Computed values

PBE+rVV10L predicts that the (100) surface of D022 VPd3 (space group I4/mmm) (3.8 Å film) (remark: doubtful: it includes the strain energy of another functional's geometry) has a surface energy of 2.03 J/m².